{"compound": "wurtzite AlN", "space_group": "P63mc", "system": "Ca on Al's site next to Y on Al's site, charge +1, spin 1, about Cs symmetry, nucleus: N with 4 Al at 1.85 to 1.90 Å, 2.79 Å from the atom with the most spin, mean of 2 alike", "method": "PBEsol on HSE06 geometries", "remark": "the sign means little, as η is near 1", "¹⁴N nuclear quadrupole coupling constant [MHz]": 0.18}